r2SCAN+rVV10 predicts that zinc-blende BeSe (F-43m) (temperature: 500) has a LTC in the direction of easiest heat flow at 500 K from the phonon Boltzmann equation at the r2SCAN level of 65.19 W/(m·K), a directionally averaged lattice thermal conductivity κl at 500 K for a monoisotopic composition (Peierls–Boltzmann equation, r2SCAN) of 104.59 W/(m·K), a τ_4ph⁻¹/τ_tot⁻¹ for heat-carrying modes (r2SCAN-BTE, T = 500 K) of 19.0 %, a r2SCAN BTE mean free path Λ50 at 50% thermal conductivity accumulation at 500 K of 82.4 nm, a lattice thermal conductivity κa at 500 K from r2SCAN BTE calculations of 65.19 W/(m·K) and a component of the lattice thermal conductivity tensor along b at 500 K (DFT-r2SCAN, BTE) of 65.19 W/(m·K).
r2SCAN predicts that wurtzite GaN (P63mc) (temperature: 500) has a LTC in the direction of easiest heat flow at 500 K from the phonon Boltzmann equation at the r2SCAN level of 125.73 W/(m·K), a directionally averaged lattice thermal conductivity κl at 500 K for a monoisotopic composition (Peierls–Boltzmann equation, r2SCAN) of 149.74 W/(m·K), a τ_4ph⁻¹/τ_tot⁻¹ for heat-carrying modes (r2SCAN-BTE, T = 500 K) of 13.3 %, a r2SCAN BTE mean free path Λ50 at 50% thermal conductivity accumulation at 500 K of 185.0 nm, a lattice thermal conductivity κa at 500 K from r2SCAN BTE calculations of 125.73 W/(m·K) and a component of the lattice thermal conductivity tensor along b at 500 K (DFT-r2SCAN, BTE) of 125.73 W/(m·K).
r2SCAN gives InSiAsO₆ (P312) (temperature: 500) a LTC in the direction of easiest heat flow at 500 K from the phonon Boltzmann equation at the r2SCAN level of 12.33 W/(m·K), a directionally averaged lattice thermal conductivity κl at 500 K for a monoisotopic composition (Peierls–Boltzmann equation, r2SCAN) of 11.43 W/(m·K), a τ_4ph⁻¹/τ_tot⁻¹ for heat-carrying modes (r2SCAN-BTE, T = 500 K) of 5.3 %, a r2SCAN BTE mean free path Λ50 at 50% thermal conductivity accumulation at 500 K of 34.0 nm, a lattice thermal conductivity κa at 500 K from r2SCAN BTE calculations of 12.33 W/(m·K) and a component of the lattice thermal conductivity tensor along b at 500 K (DFT-r2SCAN, BTE) of 12.33 W/(m·K).